crystal; symmetry; system; theory; density of broken bonds [per nm²]; longitudinal elastic stiffness along the plane's normal [GPa]
palladium silicide (Pd2Si); P-62m; cleavage on the (10-10) plane, Fe2P structure type, 1.49 Å gap between the cut planes, mixed Pd/Si termination on one side, pure Pd on the opposite side; r²SCAN; 44.1; 255